According to r²SCAN+D4, triclinic Zn₂CdAl₂Se₆ (P1) (remark: doubtful: it includes the strain energy of another functional's geometry) has an alloy formation enthalpy from the R3 parent compounds Zn₃Al₂Se₆ and Cd₃Al₂Se₆ of 1.363 meV per atom.